We ran LAK on r²SCAN geometries on a Zn atom (neighbours O at 1.90, 2.03 and 2.06 Å; nearest metal Zn at 2.61 Å; 2.2 Å from the defect) at an O vacancy (charge +1; the missing O was bonded to 1 In, 1 Ga and 1 Zn; nearest metals In at 2.1 Å, Zn at 2.2 Å, Ga at 2.5 Å, Zn at 3.4 Å and Zn at 3.5 Å) in amorphous indium gallium zinc oxide with an atomic ratio of In:Ga:Zn = 2:1:2 (remark: a learned potential made the glass; it may ionize in a larger cell; this form is never the stable one in HSE06) and found that its s-like net spin within the atom's PAW radius is 0.033 electrons, its α minus β p-electron population in the atom's PAW sphere is 0.034 electrons and its atomic d spin population ρ$_{d}$ within the PAW radius is 0.009 electrons.
We ran LAK on r²SCAN geometries on a Zn atom (neighbours O at 1.91, 1.92 and 2.10 Å; nearest metal Zn at 2.78 Å; 1.91 Å from the defect) at an O vacancy (charge +1; the missing O was bonded to 1 In and 2 Zn; nearest metals Zn at 1.9 Å, Zn at 1.9 Å, In at 2.1 Å, Zn at 3.3 Å and Zn at 3.4 Å) in indium zinc oxide (amorphous, 1 In per 2 Zn) (remark: a learned potential made the glass; this form is never the stable one in HSE06) and found that its s-like net spin within the atom's PAW radius is 0.027 electrons, its α minus β p-electron population in the atom's PAW sphere is 0.034 electrons and its atomic d spin population ρ$_{d}$ within the PAW radius is 0.005 electrons.
We ran LAK on r²SCAN geometries on an In atom (neighbours O at 2.09, 2.11 and 2.12 Å; nearest metal Zn at 3.13 Å; 2.4 Å from the defect) with the most spin in its sphere at an O vacancy (charge +1; the missing O was bonded to 1 In and 3 Zn; nearest metals Zn at 1.9 Å, Zn at 2.4 Å, In at 2.4 Å, Zn at 2.5 Å and In at 3.3 Å) in amorphous In-Zn oxide (In:Zn = 2:1) (remark: a learned potential made the glass; this form is never the stable one in HSE06) and found that its s-like net spin within the atom's PAW radius is 0.134 electrons, its α minus β p-electron population in the atom's PAW sphere is 0.094 electrons and its atomic d spin population ρ$_{d}$ within the PAW radius is -0.002 electrons.
We ran LAK on r²SCAN geometries on a Ga atom (neighbours O at 1.80, 1.83 and 1.90 Å; H at 1.68 Å; nearest metal Zn at 3.16 Å; 1.68 Å from the defect) at an O vacancy holding one H (charge 0; as H on metal; the missing O was bonded to 2 In, 1 Ga and 1 Zn; nearest metals Ga at 2.0 Å, In at 2.1 Å, In at 2.2 Å, Zn at 2.4 Å and In at 3.4 Å) in amorphous indium gallium zinc oxide with an atomic ratio of In:Ga:Zn = 5:1:3 (remark: a learned potential made the glass; this form is never the stable one in HSE06) and found that its s-like net spin within the atom's PAW radius is 0.006 electrons, its α minus β p-electron population in the atom's PAW sphere is 0.013 electrons and its atomic d spin population ρ$_{d}$ within the PAW radius is 0.004 electrons.
We ran HSE06 on r²SCAN geometries on an O atom (neighbours Zn at 1.97 Å (which has 4 O), In at 2.15 Å (5 O), In at 2.19 Å (5 O), In at 2.34 Å (6 O); 2.63 Å from the defect) at an O vacancy holding two H (charge +1; as two H on metals; the missing O was bonded to 4 In and 1 Zn; nearest metals Zn at 1.9 Å, In at 2.4 Å, In at 2.6 Å, In at 2.8 Å and In at 2.8 Å) in indium zinc oxide (amorphous, 5 In per 1 Zn) (remark: a learned potential made the glass; the structure isn't a minimum in HSE06; this form is never the stable one in HSE06) and found that its s-like net spin within the atom's PAW radius is 0.002 electrons and its α minus β p-electron population in the atom's PAW sphere is 0.056 electrons.
We ran LAK on r²SCAN geometries on a Zn atom (neighbours O at 1.91, 1.93 and 1.95 Å; nearest metal In at 2.92 Å; 2.03 Å from the defect) at an O vacancy (charge +1; the missing O was bonded to 1 In and 3 Zn; nearest metals Zn at 2.0 Å, In at 2.1 Å, Zn at 2.2 Å, Zn at 2.5 Å and Zn at 3.4 Å) in amorphous-phase InGaZnO$_{4}$ (remark: a learned potential made the glass; it may ionize in a larger cell; this form is never the stable one in HSE06) and found that its s-like net spin within the atom's PAW radius is 0.009 electrons, its α minus β p-electron population in the atom's PAW sphere is 0.009 electrons and its atomic d spin population ρ$_{d}$ within the PAW radius is 0.007 electrons.
We ran HSE06 on r²SCAN geometries on a Zn atom (neighbours O at 1.88, 2.03, 2.03 and 2.06 Å; H at 2.00 Å; nearest metal Ga at 2.78 Å; 2.0 Å from the defect) at interstitial H (charge 0; as H on metal; nearest metals Zn at 1.7 Å, Zn at 2.0 Å, Ga at 3.0 Å, Ga at 3.1 Å and Ga at 3.1 Å) in gallium zinc oxide (amorphous, 1 Ga per 1 Zn) (remark: a learned potential made the glass; this form is never the stable one in HSE06) and found that its s-like net spin within the atom's PAW radius is -0.008 electrons, its α minus β p-electron population in the atom's PAW sphere is -0.002 electrons and its atomic d spin population ρ$_{d}$ within the PAW radius is 0.039 electrons.
We ran LAK on r²SCAN geometries on a Ga atom (neighbours O at 1.81, 1.86, 2.09 and 2.10 Å; nearest metal Zn at 2.92 Å; 1.85 Å from the defect) with the most spin in its sphere at an O vacancy (charge +1; the missing O was bonded to 2 In, 1 Ga and 1 Zn; nearest metals Ga at 1.8 Å, In at 2.3 Å, In at 2.4 Å, Zn at 2.5 Å and Ga at 3.2 Å) in amorphous In-Ga-Zn oxide (In:Ga:Zn = 2:1:3) (remark: a learned potential made the glass; it may ionize in a larger cell; this form is never the stable one in HSE06) and found that its s-like net spin within the atom's PAW radius is 0.056 electrons, its α minus β p-electron population in the atom's PAW sphere is 0.053 electrons and its atomic d spin population ρ$_{d}$ within the PAW radius is 0.010 electrons.
When an In atom (neighbours O at 2.09, 2.12, 2.19, 2.19 and 2.20 Å; nearest metal Zn at 3.04 Å; 2.13 Å from the defect) at an O vacancy (charge +1; the missing O was bonded to 2 In and 2 Zn; nearest metals Zn at 1.9 Å, In at 2.0 Å, In at 2.1 Å, Zn at 2.3 Å and Zn at 3.1 Å) in indium zinc oxide (amorphous, 1 In per 1 Zn) is calculated with HSE06 on r²SCAN geometries (remark: a learned potential made the glass; it may ionize in a larger cell; this form is never the stable one in HSE06), the s-like net spin within the atom's PAW radius is 0.017 electrons, the α minus β p-electron population in the atom's PAW sphere is 0.018 electrons and the atomic d spin population ρ$_{d}$ within the PAW radius is 0.010 electrons.
We ran HSE06 on r²SCAN geometries on a Ga atom (neighbours O at 1.83, 1.86, 1.88 and 1.89 Å; nearest metal Ga at 2.85 Å; 1.79 Å from the defect) at an O vacancy (charge +1; the missing O was bonded to 3 Ga; nearest metals Ga at 1.8 Å, Ga at 1.8 Å, Ga at 1.9 Å, Ga at 3.4 Å and Ga at 3.5 Å) in amorphous-phase Ga$_{2}$O$_{3}$ (remark: a learned potential made the glass; this form is never the stable one in HSE06) and found that its s-like net spin within the atom's PAW radius is 0.002 electrons, its α minus β p-electron population in the atom's PAW sphere is 0.005 electrons and its atomic d spin population ρ$_{d}$ within the PAW radius is 0.006 electrons.
When an In atom (neighbours O at 2.05, 2.15, 2.15, 2.18 and 2.25 Å; nearest metal Zn at 3.00 Å; 5.08 Å from the defect) at an O vacancy (charge +1; the missing O was bonded to 1 In, 1 Ga and 2 Zn; nearest metals Ga at 1.9 Å, Zn at 2.2 Å, Zn at 2.2 Å, In at 2.9 Å and Ga at 3.2 Å) in amorphous In-Ga-Zn oxide (In:Ga:Zn = 4:2:3) is calculated with r2SCAN meta-GGA (remark: a learned potential made the glass; this form is never the stable one in HSE06), the s-like net spin within the atom's PAW radius is 0.002 electrons, the α minus β p-electron population in the atom's PAW sphere is 0.001 electrons and the atomic d spin population ρ$_{d}$ within the PAW radius is 0.000 electrons.
When an O atom (neighbours Zn at 1.96 Å (which has 4 O), Zn at 2.01 Å (4 O), Zn at 2.06 Å (4 O), Zn at 2.08 Å (4 O); 2.47 Å from the defect) with the most spin in its sphere at interstitial H (charge 0; as H on metal; nearest metals Zn at 1.7 Å, Zn at 1.8 Å, Zn at 3.0 Å, Zn at 3.2 Å and Zn at 3.3 Å) in amorphous Ga-Zn oxide (Ga:Zn = 1:5) is calculated with r2SCAN meta-GGA (remark: a learned potential made the glass; this form is never the stable one in HSE06), the s-like net spin within the atom's PAW radius is 0.004 electrons and the α minus β p-electron population in the atom's PAW sphere is 0.159 electrons.
When an O atom (neighbours Zn at 1.88 Å (which has 4 O), In at 2.18 Å (6 O), In at 2.18 Å (6 O), In at 2.27 Å (6 O); 2.42 Å from the defect) with the most spin in its sphere at interstitial H (charge 0; as H on metal; nearest metals Zn at 1.7 Å, In at 1.8 Å, Zn at 2.7 Å, Ga at 3.3 Å and In at 3.4 Å) in amorphous indium gallium zinc oxide with an atomic ratio of In:Ga:Zn = 1:1:2 is calculated with LAK on r²SCAN geometries (remark: a learned potential made the glass; the structure isn't a minimum in HSE06; this form is never the stable one in HSE06), the s-like net spin within the atom's PAW radius is 0.004 electrons and the α minus β p-electron population in the atom's PAW sphere is 0.192 electrons.
When an In atom (neighbours O at 2.08, 2.13 and 2.13 Å; nearest metal Ga at 3.01 Å; 1.65 Å from the defect) with the most spin in its sphere at an O vacancy (charge +1; the missing O was bonded to 2 In, 1 Ga and 1 Zn; nearest metals In at 1.7 Å, Ga at 1.8 Å, Zn at 2.6 Å, In at 2.6 Å and Ga at 3.7 Å) in amorphous In-Ga-Zn oxide (In:Ga:Zn = 1:3:2) is calculated with HSE06 on r²SCAN geometries (remark: a learned potential made the glass; this form is never the stable one in HSE06), the s-like net spin within the atom's PAW radius is 0.114 electrons, the α minus β p-electron population in the atom's PAW sphere is 0.088 electrons and the atomic d spin population ρ$_{d}$ within the PAW radius is 0.009 electrons.
We ran r2SCAN meta-GGA on an H atom (neighbours Zn at 1.75 Å (which has 4 O), Ga at 2.19 Å (4 O); nearest O at 2.02 and 2.40 Å) at interstitial H (charge 0; as H on metal; nearest metals Zn at 1.8 Å, Ga at 2.2 Å, In at 2.5 Å, Ga at 3.2 Å and Ga at 3.4 Å) in amorphous indium gallium zinc oxide with an atomic ratio of In:Ga:Zn = 2:3:1 (remark: a learned potential made the glass; the structure isn't a minimum in HSE06; this form is never the stable one in HSE06) and found that its s-like net spin within the atom's PAW radius is 0.197 electrons.
We ran r2SCAN meta-GGA on a Zn atom (neighbours O at 1.93, 1.95 and 1.96 Å; H at 1.68 Å; nearest metal Zn at 2.89 Å; 1.68 Å from the defect) at interstitial H (charge 0; as H on metal; nearest metals Zn at 1.7 Å, Zn at 1.9 Å, Ga at 2.9 Å, Zn at 3.6 Å and Ga at 3.7 Å) in gallium zinc oxide (amorphous, 1 Ga per 2 Zn) (remark: a learned potential made the glass; the structure isn't a minimum in HSE06; this form is never the stable one in HSE06) and found that its s-like net spin within the atom's PAW radius is -0.011 electrons, its α minus β p-electron population in the atom's PAW sphere is 0.016 electrons and its atomic d spin population ρ$_{d}$ within the PAW radius is 0.085 electrons.